lone Sb adatom at a step of Rh(100) whose edge runs along a close-packed row by RPBE -> adsorption energy difference between the foot of the step and the terrace (step minus terrace, negative if the step is favored) -0.131 eV
a (001) superlattice of anatase TiO2 and HfO2, 5 and 1 cation planes in turn, stress-free, space group C2, the ideal anatase cell's axes a ≤ b, single domain at 0 K and fixed strain by PBEsol (remark: the same calculation in r2SCAN+rVV10 missed its lab check; functionals disagree on whether it's polar; the cell is polar, so this may be a frozen ferroelectric's response; its symmetry isn't settled) -> out-of-plane dielectric constant between fields of ±1 MV/cm 25.3, induced polarization P_ind (1 MV/cm, E ⊥ layers) 2.15 μC/cm², energy storage density (ESD) for a cross-plane field of 1 MV/cm 1.08 J/cm³
fluorinated α-Al2O3(1-102) slab with 8.2 terminal plus 8.2 bridging F/nm², surface F atom (bonded to 2 Al; 0.1 Å below the adsorbate-free surface's top heavy atom) beside reacted HfCl4 (split into Cl3Hf (on F) and Cl (on Al)), surface coverage 0.82 nm⁻² by PBEsol ΔSCF on r²SCAN+rVV10 geometries (remark: its lab check passed, but had no case like this; the surface is metastable, as it has a lower form; other products may be lower) -> binding energy Eb of the fluorine 1s level with respect to the vacuum level of the surface without adsorbates (calibrated to one measured line) 696.37 eV
baddeleyite-type HfO2, Zr–Zr defect pair (Zr_Hf–Zr_Hf), charge -1, spin 1/2, about C1 symmetry, nucleus: Hf with 7 O at 2.05 to 2.24 Å, 3.43 Å from the atom with the most spin by PBEsol on HSE06 geometries -> Voronoi atomic spin population ρ 0.028 electrons
cubic Y2O3, Si–Ca defect pair (Si_Y–Ca_Y), charge -1, spin 1/2, on the Y site with 6 O at a mean 2.28 Å and the Y site with 6 O at a mean 2.28 Å, about C1 symmetry, nucleus: O with 4 Y at 2.21 to 2.30 Å, 4.18 Å from the atom with the most spin by DD-PBE0 on HSE06 geometries (remark: this charge is never the stable one; the sign means little, as η is near 1) -> ¹⁷O quadrupole coupling constant 0.82 MHz
gas-phase ion-pair formation e⁻ + SiF3(hmds) → SiF2(hmds)⁺ (rearranged) + F⁻ + e⁻, hmds: bis(trimethylsilyl)amido by ωB97M-V//ωB97X-D3(BJ) (remark: not checked against measurements) -> reaction threshold energy from thermochemistry at 0 K 8.99 eV
a Si dangling bond (backed by two Si and one Ge) with added F near the interface of SiO2 on Si0.5Ge0.5(001) strained to Si, 0.8 Å into the Si0.5Ge0.5 from interface 2 by HISS (remark: one site in one model; the site was built around H, so may be tight; a lower structure may be missing; not checked against measurements) -> passivation reaction energy Er (products minus reactants) using F2 molecules as the reference, with the Fermi level halfway between the Si0.5Ge0.5 band edges -4.99 eV, reaction energy for defect + HF → passivated defect + 1/2 H2 (negative if exothermic), Fermi level at midgap of Si0.5Ge0.5 -1.95 eV
amorphous In-Ga oxide (In:Ga = 3:1), O atom (bonded to 4 In; 2.79 Å from the defect) at interstitial H (charge +1; as a hydroxyl; nearest metals In at 2.4 Å, In at 2.4 Å, In at 2.8 Å, In at 2.9 Å and In at 2.9 Å) by r2SCAN (remark: such values missed their lab check; a learned potential made the glass) -> C_Q (e²qQ/h) of ¹⁷O -2.26 MHz, asymmetry parameter η of the electric field gradient tensor 0.61
reactant complex of the gas-phase oxygen transfer Ru(CH3)Cp(CO) + N2O → RuO(CH3)Cp(CO) + N2, spin-zero state by ωB97X-D3(BJ) -> d(N–O) for the bond broken by the reaction 1.19 Å, bond order (Mayer) of the N–O bond broken on going from reactants to products 1.45, r(Ru–O) for the bond made in the reaction 2.32 Å, Mayer bond order (MBO) of the Ru–O bond created during the reaction 0.19
interstitial O near the interface of amorphous HfO2 on monolayer MoS2, 0.4 Å into the monolayer MoS2 from interface 1, bonded to 3 Hf at charge +1, bonded to 3 Hf at charge -2, Fermi level at the VBM of monolayer MoS2, against O2 molecules by HISS (remark: one site in one model; its depth differs with its charge; not checked against measurements) -> ΔEf, charge state -1 2.54 eV, ΔEf, charge state -2 3.26 eV
amorphous-phase GeS2, reaction S-S + CH3OH → S-OCH3 + H-S of one molecule with one S-S bond, at one 2.06 Å bond picked for a low product, with the attacked S bonded to 1 S and 1 Ge, and the leaving S to 1 S and 1 Ge at an angle of 95° to the bond by transition-state theory on r²SCAN+rVV10 (remark: not checked against measurements; a learned potential made the glass; the highest of 2 saddles; no tunnelling or back reaction) -> log₁₀(k0/s⁻¹) at 25 °C, with the zero-point term absorbed into the prefactor k0 14.9, log₁₀ of the elementary-step rate constant in s⁻¹ once the molecule has reached the bond, at 400 °C -10.7, log10 of the number of reactions per bond per second at 400 °C when equilibrated with the gas at 1 bar -16.0, log₁₀(k0/s⁻¹) at 400 °C, with the zero-point term absorbed into the prefactor k0 13.5, log₁₀ of the elementary-step rate constant in s⁻¹ once the molecule has reached the bond, at 900 °C -0.8, log10 of the number of reactions per bond per second at 900 °C when equilibrated with the gas at 1 bar -7.0
wurtzite GaN (space group P6_3mc), Li–B defect pair (Li_Ga–B_Ga), total spin moment of 1 μB in the -1 charge state and 0 μB in the -2 charge state by DD-r²SCAN + one-dimensional multiphonon theory with HSE06 coupling (remark: depends on where the coupling is taken; such values missed their lab check badly, and real capture can be far faster) -> direct multiphonon electron capture cross-section at 300 K, charge state -1 4.6e-24 cm²
amorphous Ga2O3, Ga atom (bonded to 5 O; 3.37 Å from the defect) at interstitial H (charge -1; as a hydroxyl; nearest metals Ga at 2.5 Å, Ga at 2.6 Å, Ga at 3.1 Å, Ga at 3.1 Å and Ga at 3.2 Å) by r2SCAN (remark: such values missed their lab check; a learned potential made the glass; metals trap two of the electrons; includes a lasting rearrangement of the glass) -> ⁷¹Ga quadrupole coupling C_Q (eQV_zz/h) -9.2 MHz, asymmetry parameter η of the electric field gradient tensor 0.44
bismuth interstitial in amorphous Ti35Al15N50, seeded in the largest open-volume sites and relaxed, site-averaged by RPBE on r²SCAN geometries (remark: the same calculation in r2SCAN missed its lab check; a learned potential made the glass; a lower path may be missing; the glass settled further at some sites; other atoms move most in some hops; single hops understate the barrier to diffusion) -> minimum single-hop barrier 2.62 eV, transition-state solution energy for the easiest hop, relative to bulk bismuth 4.53 eV
gaseous AlF(OH)2, name: fluorodihydroxoaluminium by G0W0@ωB97X-D3(BJ)//ωB97X-D3(BJ) (remark: not checked against measurements) -> binding energy of the occupied level numbered 8 from the HOMO, degenerate sets counted once 31.2 eV, binding energy of the occupied level numbered 9 from the HOMO, degenerate sets counted once 36.3 eV
clean W(110), O atom (bonded to C) of intact adsorbed tricarbonyl(1,3-cyclohexadiene)ruthenium, surface coverage 0.88 nm⁻² by PBEsol ΔSCF on r²SCAN+rVV10 geometries (remark: not checked against measurements; partly dissociated, with a bond stretched by over 18%; a charge-transfer final state, so the main line may lie higher) -> core-level O 1s binding-energy shift (relative to O bonded to C in gaseous Ru(chd)(CO)3, after adding the adsorbate-free surface's work function) -1.73 eV
ScAl (space group Pm-3m), free-standing 1.08 nm diameter [100] nanowire, 16 atoms per repeat, as Al8Sc8 by RPBE on rescaled r²SCAN geometries (remark: functionals differ widely on its moments; its moments gain little, and may vanish with more k-points) -> max. site magnetic moment 0.00 Bohr magnetons
FE Hf0.5Zr0.5O2(111) (Pca2_1) between (111)-oriented rhodium plates with no voltage across them, 6 cation planes thick, ordered alloy, fcc Rh strained to fit the film, abrupt single-domain model, polarization counted from cubic fluorite, with 1/2 O added for each outermost cation at its top interface by LDA on r²SCAN+rVV10 geometries (remark: not checked against measurements; such voltages were far off in lab checks, mostly with the wrong sign) -> built-in voltage (ΦBn,top − ΦBn,bottom)/q at D = 0 0.44 V
gas-phase oxidative addition of HBr to RhCl3 to form RhHBrCl3 by transition-state theory with Eckart tunneling on PBE0-D3(BJ)//ωB97X-D3(BJ) (remark: the same calculation in ωB97M-V missed its lab check on rates; a ground state's spin is unsure; needs a change of spin, so may be far slower; may be far slower at low pressure; a path in another spin may be far faster) -> log10 of the HPL rate coefficient (cm³ molecule⁻¹ s⁻¹) on the triplet PES at 100 °C -19.4, log10 of the HPL rate coefficient (cm³ molecule⁻¹ s⁻¹) on the triplet PES at 200 °C -17.9, log10 of the HPL rate coefficient (cm³ molecule⁻¹ s⁻¹) on the triplet PES at 300 °C -16.9, log10 of the HPL rate coefficient (cm³ molecule⁻¹ s⁻¹) on the triplet PES at 400 °C -16.1
Co (space group Fm-3m), Cl adatom on the (111) surface, stepped (332) slab, no reconstruction, step type: B (close-packed, triangular microfacet), terrace width: 11.3 Å, coverage: 1 Cl per 7.3 Å of step, site: fcc hollow at step, Co coordination: 2 edge + 1 terrace by RPBE on rescaled PBEsol geometries (remark: not checked against measurements) -> E − E(most stable terrace site) -0.28 eV
lanthanum interstitial in amorphous W39Si23N38, seeded in the largest open-volume sites and relaxed, site-averaged by r2SCAN (remark: not checked against measurements; a learned potential made the glass; the glass settled further at some sites; an estimate, as the glass settled further at some sites) -> incorporation energy with respect to bulk La -2.30 eV
a parallel bilayer of CdI2-type ZnCl2 on PtS2 sliding from AbC AbC to AbC BcA stacking, sites lettered from the bottom, anions in capitals, strained to a common lattice by HSE06-D3(BJ) on r²SCAN+rVV10 geometries (remark: not checked against measurements) -> shift in the vacuum electrostatic potential step, Δ(V_above − V_below) -50.7 mV, switchable P_2D (half the absolute change in vertical dipole per area) 0.225 pC/m
diamond-cubic Ge, substitutional Hg (Hg_Ge), at the measured lattice, charge -1, spin 1/2, about Cs symmetry, nucleus: Ge with 4 Ge at 2.44 to 2.46 Å, 6.23 Å from the atom with the most spin, mean of 2 alike by r²SCAN on HSE06 geometries (remark: probably depends on the cell's size; sensitive to the k-mesh; the isotropic part lacks core polarization) -> isotropic component of the germanium-73 hyperfine tensor -5.71 MHz, anisotropic ⁷³Ge hyperfine coupling constant b (A∥ = a + 2b) -1.86 MHz
amorphous In-Ga mixed oxide with a molar In-to-Ga ratio of 1:5, O atom (bonded to 1 In and 3 Ga; 2.97 Å from the defect) at an O vacancy holding one H (charge -1; as H on metal; the missing O was bonded to 3 Ga; nearest metals Ga at 1.8 Å, Ga at 1.8 Å, Ga at 2.6 Å, Ga at 3.4 Å and Ga at 3.5 Å) by LAK on r²SCAN geometries (remark: such values missed their lab check; a learned potential made the glass; metals trap two of the electrons, and in HSE06 such forms are almost never as stable as charge +1; includes a lasting rearrangement of the glass) -> C_Q (e²qQ/h) of ¹⁷O 3.18 MHz